[r2SCAN+rVV10] erbium(10-10)/Cu6Sn5(001) stack: separation work = 2.81 J m-2, shortest nearest-neighbour distance across the interface = 2.62 Å, contact potential across the interface = -0.870 eV
[r2SCAN+rVV10] tetragonal barium titanate (100)/BaZrN2(001) stack: separation work = 3.14 J m-2, shortest nearest-neighbour distance across the interface = 2.03 Å, interface dipole = 3.39 eV
[r2SCAN+rVV10] I4/mcm Co2B(101) on Pnma Sb2Se3(100) (remark: this method failed a lab check: work of separation): separation work = 1.95 J m-2
[r2SCAN+rVV10] copper(111)/palladium(111) stack, lattice match 2: separation work = 3.80 J m-2, shortest nearest-neighbour distance across the interface = 2.42 Å, contact potential across the interface = -0.251 eV
[r2SCAN+rVV10] Hf-ended strontium hafnate (101) covered by iridium(001) (remark: this method failed a lab check: a work of adhesion's change between two substrates): ideal work of separation (W_sep) = 1.97 J m-2, work of adhesion (limited to the metal's work of cohesion) = 1.97 J m-2, angle of contact = 116 deg
[r2SCAN+rVV10] gallium arsenide (111)B/MgO2H2(0001) stack: separation work = 0.670 J m-2, shortest nearest-neighbour distance across the interface = 2.00 Å, interface dipole = 3.69 eV
[r2SCAN+rVV10] sodium yttrium sulfide (10-14)/strontium titanate (100) stack: separation work = 1.76 J m-2, shortest nearest-neighbour distance across the interface = 2.40 Å, interface dipole = 0.293 eV
[r2SCAN+rVV10] Pnma Cr3C(011) on Pnma LaBO3(100) (remark: this method failed a lab check: work of separation): separation work = 2.17 J m-2
[r2SCAN+rVV10] Zn(0001) on Al2O3(11−20) (corundum structure) (remark: this method failed a lab check: a work of adhesion's change between two substrates): ideal work of separation (W_sep) = 0.670 J m-2, work of adhesion (limited to the metal's work of cohesion) = 0.672 J m-2, angle of contact = 80.6 deg
[r2SCAN+rVV10] P42/mnm IrO2(100) on P-4m2 InGaP2(112) [zincblende (110)] (remark: this method failed a lab check: work of separation): separation work = 2.46 J m-2
[r2SCAN+rVV10] monoclinic gallium oxide (100)/Nb2Se9(010) stack: separation work = 0.325 J m-2, shortest nearest-neighbour distance across the interface = 2.55 Å, interface dipole = 0.471 eV
[r2SCAN+rVV10] Fd-3m LaRu2(111) on P63/mmc MoTe2(0001) (remark: this method failed a lab check: work of separation): separation work = 1.12 J m-2
[r2SCAN+rVV10] nickel nitride (0001)/gold(110) stack, lattice match 4: separation work = 3.09 J m-2, shortest nearest-neighbour distance across the interface = 2.44 Å, contact potential across the interface = 0.273 eV
[r2SCAN+rVV10] nickel monoaluminide (110)/BaMg2P2(0001) stack, lattice match 2 (remark: this method failed a lab check: work of separation): separation work = 1.18 J m-2
[r2SCAN+rVV10] P-6m2 MoP(10-10) on P63/mmc VP(10-10): separation work = 2.74 J m-2, shortest nearest-neighbour distance across the interface = 2.45 Å, contact potential across the interface = 0.465 eV
[r2SCAN+rVV10] cesium zirconium chloride (111)/bismuth telluride (0001) stack: separation work = 0.185 J m-2, shortest nearest-neighbour distance across the interface = 3.81 Å, interface dipole = -0.194 eV
[r2SCAN+rVV10] Hf2Ge(112)/silver(111) stack: separation work = 2.23 J m-2, shortest nearest-neighbour distance across the interface = 2.62 Å, contact potential across the interface = -0.813 eV
[r2SCAN+rVV10] I4/m Hf5Te4(100) on Pm-3m HoTl(110): separation work = 1.10 J m-2, shortest nearest-neighbour distance across the interface = 2.88 Å, contact potential across the interface = -0.389 eV
[r2SCAN+rVV10] Fm-3m Au(100) on Pbca PdSe2(001) (remark: this method failed a lab check: work of separation): separation work = 1.01 J m-2
[r2SCAN+rVV10] FeNi3(100)/SrN2O6(100) stack (remark: this method failed a lab check: work of separation): separation work = 2.67 J m-2
[r2SCAN+rVV10] P-6m2 WC(11-20) on Pmc21 ScAlN2(100) [wurtzite (11-20)] (remark: this method failed a lab check: work of separation): separation work = 2.58 J m-2
[r2SCAN+rVV10] aluminum diboride (0001)/Pd2B(010) stack: separation work = 2.88 J m-2, shortest nearest-neighbour distance across the interface = 2.21 Å, contact potential across the interface = -0.261 eV
[r2SCAN+rVV10] terbium oxytelluride (101)/molybdenum diselenide (0001) stack: separation work = 0.530 J m-2, shortest nearest-neighbour distance across the interface = 3.06 Å, interface dipole = -1.46 eV
[r2SCAN+rVV10] iridium(111)/Nb5N6(0001) stack: separation work = 3.19 J m-2, shortest nearest-neighbour distance across the interface = 2.76 Å, contact potential across the interface = 2.13 eV
[r2SCAN+rVV10] gadolinium oxide (110)/Cu2SiSe3(010) stack: separation work = 1.65 J m-2, shortest nearest-neighbour distance across the interface = 1.64 Å, interface dipole = -2.96 eV
[r2SCAN+rVV10] I-42m Cu2CdGeTe4(001) on Fm-3m MgO(100): separation work = 0.408 J m-2, shortest nearest-neighbour distance across the interface = 2.03 Å, interface dipole = 0.626 eV
[r2SCAN+rVV10] platinum(110)/Nb3S4(10-10) stack: separation work = 2.79 J m-2, shortest nearest-neighbour distance across the interface = 2.24 Å, contact potential across the interface = 1.84 eV
[r2SCAN+rVV10] ditantalum silicide (211)/titanium disilicide (001) [Cmcm] stack: separation work = 3.49 J m-2, shortest nearest-neighbour distance across the interface = 2.27 Å, contact potential across the interface = -0.113 eV
[r2SCAN+rVV10] Pnma CaTiO3(100) on Fm-3m Li2Se(110): separation work = 0.627 J m-2, shortest nearest-neighbour distance across the interface = 1.89 Å, interface dipole = -0.475 eV
[r2SCAN+rVV10] SmRh(100)/calcium oxide (100) stack (remark: this method failed a lab check: work of separation): separation work = 2.25 J m-2
[r2SCAN+rVV10] Fm-3m MgO(100) on F-43m BeS(100): separation work = 1.32 J m-2, shortest nearest-neighbour distance across the interface = 1.57 Å, interface dipole = -2.28 eV
[r2SCAN+rVV10] I4/m Zr5Te4(110) on P21/c La2SiO5(10-1) (remark: this method failed a lab check: work of separation): separation work = 0.852 J m-2